Calculated properties

formula, case, theory, remark, result
free-standing (001) slab of polar orthorhombic (Pca21) HfO2 with 6 cation layers, "substitutional N (positive side) and F (negative side) on O sites, 1 of each per 26 Å², polar c-axis", r²SCAN on r²SCAN+rVV10 geometries, "not checked against measurements; rough, as the bare film leaves this phase", "energy change from the bare film (per pair of charges put on the faces, taking up HF and NH3 and giving off H2O, negative if favorable) 2.744 eV"
"substrate-free ZrO2 film 8 cation layers thick, cut parallel to the (101) plane of the non-polar Pbcn crystal", "planes indexed using lattice constants 5.0, 5.6, 5.2 Å, after adsorption of 2 H2O on each face of the 41 Å² cell", r²SCAN on r²SCAN+rVV10 geometries, "the same calculation in r2SCAN+rVV10 missed its lab check; the Pbcn crystal isn't quite a minimum; it may have no barrier to the lower form; rough, as the bare film leaves this phase; only metastable", "mean H2O uptake energy per molecule, relative to the adsorbate-free film (negative if downhill) -1.148 eV"
a free-standing (001) film of 4 cation layers cut from polar orthorhombic (Pca21) Hf0.5Zr0.5O2, "polar axis c, Hf and Zr in alternate planes, with 1 × (OH⁻ added on the positive face and H⁺ added on the negative face) per 26 Å² cell", one-shot HSE06 on r²SCAN+rVV10 orbitals and geometries, "not checked against measurements; rough, as the bare film leaves this phase", E_ads per charge pair put on the faces of the bare film by taking up H2O (negative if favourable) -0.541 eV
free-standing wurtzite (P6_3mc) ZnO(0001) slab with 2 cation layers, "2 by 2 cell, the positive face taking up 2 F⁻ and the negative face the same number of H⁺ for every 36 Å²", LDA on r²SCAN+rVV10 geometries, "not checked against measurements; rough, as the bare film leaves this phase", E_ads per charge pair put on the faces of the bare film by taking up HF (negative if favourable) -0.962 eV